| crystal | symmetry | system | functional | remark | result | experiment |
|---|---|---|---|---|---|---|
| sodium bismuth selenide (NaBiSe2) | R-3m, rhombohedral | - | r2SCAN | - | cell length a 4.199 Å; lattice parameter c 21.15 Å; theoretical density 6.015 g/cm3; nearest-neighbor distance averaged over all atoms 2.977 Å | NaBiSe2 (NaCl type, disordered cations, Fm-3m): density 6.4 g/cm³ (powder, pycnometer) |
| F (elemental fluorine) | Cmce, orthorhombic | at 1 GPa | HSE06+D3 | doubtful: two programs disagree under rVV10 | cell length a 4.970 Å; cell parameter along the b axis 3.385 Å; ΔV/V0 -10.75 % | - |